Calculated properties

compound, case, method, remark, result
amorphous Ga-Zn oxide (Ga:Zn = 1:2), O atom (of those within 4 Å) whose 1s level changes most at interstitial H (charge -1), HSE06 ΔSCF on r²SCAN geometries, not checked against measurements; a learned potential made the glass; some sites include a lasting rearrangement of the glass; most sites probably have a lower form, scatter (1σ) of the core-level O 1s binding-energy shift (over 29 sites) 0.45 eV
amorphous gallium zinc oxide with an atomic Ga:Zn ratio of 1:5, O atom (of those within 4 Å) whose 1s level changes most at interstitial H (charge -1), r²SCAN ΔSCF, not checked against measurements; a learned potential made the glass; some sites include a lasting rearrangement of the glass; most sites probably have a lower form, scatter (1σ) of the core-level O 1s binding-energy shift (over 27 sites) 0.47 eV
amorphous InGaZnO4 of low density (5.24 g/cm³), O atom (of those within 4 Å) whose 1s level changes most at an O vacancy (charge +2), LAK ΔSCF on r²SCAN geometries, not checked against measurements; a learned potential made the glass; some sites aren't minima in HSE06; most sites include a lasting rearrangement of the glass, scatter (1σ) of the core-level O 1s binding-energy shift (over 35 sites) 0.55 eV